1. In2Ga2Al3As7 in R3m, on the lattice of In2Ga2Al3P7: DFT-PBEsol mean nearest-neighbor separation 2.387 angstrom, As-site bond length averaged over the 4 nearest neighbours 2.418 angstrom
2. In$_4$BAs$_3$Sb$_2$ in R3m, under biaxial strain of +1.5% in the (11$\bar{2}$0) plane, other dimensions fixed: DFT-r2SCAN mean nearest-neighbor separation 2.572 angstrom, d$_{min}$(Sb–first shell) 2.303 angstrom, largest Sb–ligand distance in the first coordination shell 2.888 angstrom
3. AuZnNi$_8$Lu$_2$ in P$\bar{4}$m2, fixed Sc$_2$Ni$_8$ZnAu cell: DFT-r2SCAN mean nearest-neighbor separation 2.491 angstrom, Lu-site bond length averaged over the 16 nearest neighbours 2.822 angstrom
4. Sn$_2$InAu$_3$ in P4mm, fixed Co$_3$InSn$_2$ cell: r²SCAN+rVV10 mean nearest-neighbor separation 2.759 angstrom, mean first-shell distance at the Au site 2.769 angstrom
5. Pd$_2$Se$_3$ in R$\bar{3}$m, fixed Pd$_2$Te$_3$ cell: r²SCAN+rVV10 mean nearest-neighbor separation 2.575 angstrom, Se-site bond length averaged over the 3 nearest neighbours 2.580 angstrom
6. AgPd$_3$Nb$_2$ in P4mm, fixed Hf$_2$Pd$_3$Ag cell: DFT-r2SCAN mean nearest-neighbor separation 2.794 angstrom, Nb-site bond length averaged over the 10 nearest neighbours 2.842 angstrom
7. MoCa$_2$SeO$_8$ in I$\bar{4}$, under +1.8% shear between [110] and [001]: DFT-HSE06 mean nearest-neighbor separation 1.825 angstrom, d$_{min}$(Mo–first shell) 1.763 angstrom, largest Mo–ligand distance in the first coordination shell 1.765 angstrom
8. GaScGe in Cmcm, fixed ScSiGe cell: DFT-PBEsol mean nearest-neighbor separation 2.690 angstrom, Ga-site bond length averaged over the 10 nearest neighbours 2.758 angstrom
9. InGa2P2Sb in Imm2, +1.5% biaxial strain in the (010) plane, other dimensions held: DFT-r2SCAN mean nearest-neighbor separation 2.463 angstrom, d$_{min}$(Sb–first shell) 2.656 angstrom, largest Sb–ligand distance in the first coordination shell 2.777 angstrom
10. beta-copper pyroarsenate, +1.6% uniaxial deformation along [001], cell otherwise fixed: DFT-r2SCAN mean nearest-neighbor separation 1.732 angstrom, d$_{min}$(Cu–first shell) 1.923 angstrom, largest Cu–ligand distance in the first coordination shell 1.991 angstrom
11. CoHgC$_4$N$_4$Se$_4$ in I$\bar{4}$, under biaxial strain of +1.6% in the (001) plane, other dimensions fixed: DFT-HSE06 mean nearest-neighbor separation 1.508 angstrom, d$_{min}$(C–first shell) 1.158 angstrom, largest C–ligand distance in the first coordination shell 1.158 angstrom
12. Sc6TeSe in Amm2, +3% biaxial strain in the (001) plane, other dimensions held: DFT-r2SCAN mean nearest-neighbor separation 2.900 angstrom, d$_{min}$(Sc–first shell) 2.828 angstrom, largest Sc–ligand distance in the first coordination shell 3.471 angstrom
13. NiLa$_4$O$_8$ in Cmmm, +1% uniaxial deformation along [001], cell otherwise fixed: DFT-r2SCAN mean nearest-neighbor separation 2.093 angstrom, d$_{min}$(Ni–first shell) 1.830 angstrom, largest Ni–ligand distance in the first coordination shell 2.002 angstrom
14. Cu$_3$PtRh$_3$ in R3m, fixed Co$_3$PtCu$_3$ cell: DFT-PBEsol mean nearest-neighbor separation 2.518 angstrom, Rh-site bond length averaged over the 12 nearest neighbours 2.550 angstrom
15. Sr2FeO4 in I4/mmm, spins up-up-down-down: DFT-PBEsol mean nearest-neighbor separation 2.071 angstrom
16. corundum-type vanadium sesquioxide in R$\bar{3}$c, +3% uniaxial deformation along [11$\bar{2}$0], cell otherwise fixed: DFT-r2SCAN mean nearest-neighbor separation 1.977 angstrom, d$_{min}$(O–first shell) 1.972 angstrom, largest O–ligand distance in the first coordination shell 2.099 angstrom
17. HgAu$_2$GeS$_4$ in I$\bar{4}$2m, fixed Ag$_2$HgGeS$_4$ cell: DFT-r2SCAN mean nearest-neighbor separation 2.371 angstrom, Au-site bond length averaged over the 4 nearest neighbours 2.513 angstrom
18. In2Cu3SnSb3 in Cm, +3% uniaxial strain along [010], other dimensions held: DFT-r2SCAN mean nearest-neighbor separation 2.768 angstrom, d$_{min}$(Cu–first shell) 2.742 angstrom, largest Cu–ligand distance in the first coordination shell 2.994 angstrom
19. TiVO4 in I-4m2, +1.5% biaxial strain in the (001) plane, other dimensions held: DFT-r2SCAN mean nearest-neighbor separation 1.942 angstrom, d$_{min}$(Ti–first shell) 1.951 angstrom, largest Ti–ligand distance in the first coordination shell 2.001 angstrom
20. FeRhSr$_2$Ge$_2$ in P$\bar{4}$m2, fixed Sr$_2$RhFeSi$_2$ cell: DFT-PBEsol mean nearest-neighbor separation 2.655 angstrom, Ge-site bond length averaged over the 4 nearest neighbours 2.408 angstrom
21. WLiNaO$_4$ in I$\bar{4}$, fixed NaLiCrO$_4$ cell: DFT-HSE06 mean nearest-neighbor separation 1.868 angstrom, W-site bond length averaged over the 4 nearest neighbours 1.775 angstrom
22. lithium niobate (LiNbO$_3$) in R$\bar{3}$c, fixed LiUO$_3$ cell: DFT-PBEsol mean nearest-neighbor separation 2.093 angstrom, Nb-site bond length averaged over the 6 nearest neighbours 2.048 angstrom
23. Ir$_{12}$PtNi in P$\bar{1}$, fixed NiPtCu$_{12}$ cell: DFT-r2SCAN mean nearest-neighbor separation 2.519 angstrom, Ir-site bond length averaged over the 12 nearest neighbours 2.549 angstrom
24. Ta2RhAuCo2Cd2 in P-4m2, +3% biaxial strain in the (110) plane, other dimensions held: DFT-PBEsol mean nearest-neighbor separation 2.738 angstrom, d$_{min}$(Co–first shell) 2.657 angstrom, largest Co–ligand distance in the first coordination shell 2.998 angstrom